Calculations on ordered Ba0.5Sr0.5Cd (space group R3m) with r2SCAN yield a density of 4.386 g/cm³, a mean distance to the nearest neighbour of 3.225 Å, a lattice constant a of 5.030 Å, a lattice constant c of 23.31 Å and a mean distance from the Cd site to its 3 nearest neighbours of 2.904 Å. Calculations on Au7HfPt (space group Imm2) with SG4 yield a formation energy of -0.22 eV per atom. Calculations on C2CaCdO6 (space group R-3) with HSE06 yield an electron effective mass of 0.83 electron masses. Calculations on As4BeCdSi2 (space group I-4) with PBEsol yield a bulk modulus of 74 GPa.